Task: estimate the r2SCAN result for cubic Ba2YOsO6 (Fm-3m, cubic) (remark: not the ground state).
Answer: formation energy -2.77 eV/atom

Q: What does HSE06 give for Pb3Se2Te (P2/m)?
A: The lattice constant a is 7.703 Å, the lattice constant b is 4.447 Å, the lattice constant c is 10.90 Å, the density is 8.070 g/cm³, the mean distance to the nearest neighbour is 3.118 Å and the β of the conventional cell is 90.03 °.

Task: estimate the HSE06 result for rhombohedral ordered Mg0.25Zn0.75Rh (11-20) (R-3m, rhombohedral) (6.4 Å film).
Answer: density of states within about 0.2 eV of the Fermi level 0.470 states/eV per atom

Q: What does r2SCAN+rVV10 give for an aluminum dopant on a platinum site in orthorhombic HfPtSi (Pnma, orthorhombic) (1 in 8)?
A: The calculated gap between filled and empty levels is 0.000 eV.

Q: What does r2SCAN+D3(BJ) give for monoclinic GeSSe (P2_1/c, monoclinic)?
A: The electron effective mass is 0.61 m_e.

Task: estimate the MS0 result for the (001) surface of K2TiBr4I2 (C2/m) (18.7 Å film).
Answer: calculated band gap 1.86 eV

Q: What does PBEsol give for monoclinic Hg3CdS2Te2 (Cm, monoclinic)?
A: The density of states within about 0.4 eV of the Fermi level is 0.095 states/eV per atom.

Q: What does r2SCAN give for monoclinic Ba4SiCl4 (C2/m, monoclinic)?
A: The lattice constant a is 15.63 Å, the lattice constant b is 4.734 Å and the lattice constant c is 11.57 Å.

Q: What does mBEEF give for trigonal CsCaInBr6 (P312, trigonal)?
A: The electron effective mass is 0.85 m_e.

Q: What does PBEsol give for a lead dopant on an indium site in rhombohedral MgPd3In3 (R-3m, rhombohedral) (1 in 12)?
A: The substitution energy is 0.77 eV.

Q: What does r2SCAN+D3(BJ) give for monoclinic SrHOBr (010) (C2/m, monoclinic) (6.4 Å film)?
A: The electron affinity is 1.29 eV.

Task: estimate the PET-MAD-S 1.6 (machine-learned potential) result for rhombohedral LuHCl (R-3m, rhombohedral) (remark: doubtful: it includes the strain energy of another functional's geometry).
Answer: formation energy -1.49 eV/atom

Task: estimate the MACE-MPA-0 (machine-learned potential) result for orthorhombic Ag2SbTe2Se (Cmc2_1, orthorhombic).
Answer: formation energy -0.09 eV/atom

Task: estimate the r2SCAN result for a neutral palladium antisite on the zinc site in tetragonal VPd2Zn (P4/mmm, tetragonal) (32-atom cell).
Answer: mean outward shift of the defect site's first shell of neighbours 0.013 Å and largest shift of a host atom 0.081 Å

Q: What does WC give for the (110) surface of CaMgLa2 (P4/mmm) (14.1 Å film) (remark: doubtful: it includes the strain energy of another functional's geometry)?
A: The surface energy is 0.87 J/m2.

Task: estimate the MS0 result for tetragonal MgAg2AsS4 (I-4, tetragonal).
Answer: density of states within about 0.4 eV of the Fermi level 0.305 states/eV per atom

Q: What does HSE06 give for orthorhombic Ca2LaIr (100) (Pnma, orthorhombic) (11.3 Å film)?
A: The work function is 2.96 eV.

Task: estimate the r2SCAN result for a rubidium dopant on a barium site (site 2 of 2) in trigonal Ba3Zr2TiO9 (P-3m1, trigonal) (1 in 9) (remark: doubtful).
Answer: net spin moment of the cell 1 μB

Q: What does PBEsol give for monoclinic Al2In3GaN2As4 (Cm, monoclinic)?
A: The formation energy is -0.06 eV/atom.

Task: estimate the PET-OMat-S (machine-learned potential) result for a nickel dopant on a palladium site in trigonal TiPdTe4 (P-3m1, trigonal) (1 in 4) (remark: doubtful: it includes the strain energy of another functional's geometry).
Answer: substitution energy 0.19 eV

Q: What does LDA give for a bismuth dopant on a manganese site in monoclinic H2MnSeO5 (C2/c, monoclinic) (1 in 4) (remark: not the ground state)?
A: The net spin moment of the cell is 16 μB and the largest spin moment on one atom is 4.773 μB.

Task: estimate the HSE06 result for Pd8CdGa3 (P1).
Answer: volume 15.2 Å³/atom

Q: What does GAM give for the (110) surface of Na3LiWO5 (P-1) (8.7 Å film) (remark: doubtful: it includes the strain energy of another functional's geometry)?
A: The surface energy is 0.32 J/m2.

Q: What does WC give for tetragonal Ta4MoW3N4 (I4mm, tetragonal) (remark: doubtful: it includes the strain energy of another functional's geometry)?
A: The formation energy is -0.99 eV/atom.